At the HSE06 level, N on the O site neighboring C on the N site in sinoite (Si2N2O) (energetically preferred configuration in each charge state) (remark: not checked against measurements) shows a relaxation volume at charge -1, Fermi level at the top of the valence band of 9.0 Å3 and a trace of the relaxation volume tensor for q = -1, EF at the CBM of -0.3 Å3.